Simulation summary

formula; case; functional; remark; result
C substituting for Si near the SiO2/4H-SiC interfaces on the (0001) and (000-1) faces, model 3; 0.8 Å into 4H-SiC from interface 1, the Si face (0001) against SiO2, site bonded to 3 C + 1 O; TASK; "one site in one model; one charge is only metastable; its rebonding leaves an atom further out short of a bond; the same calculation in HSE06 missed its lab check"; "+2/+1 trap level above the valence band edge of 4H-SiC -0.30 eV; +2/0 trap level above the valence band edge of 4H-SiC -0.27 eV"
interstitial H near the interface of Al2O3 on 4H-SiC(0001); 5.1 Å into the 4H-SiC from interface 2, the C face, (000-1), of 4H-SiC against Al2O3, bonded to 1 C + 1 Si at charge +1, bonded to 3 Si at charge -1; HISS; "one site in one model; the same calculation in HSE06 missed its lab check"; +1/-1 trap level above the valence band edge of 4H-SiC 2.12 eV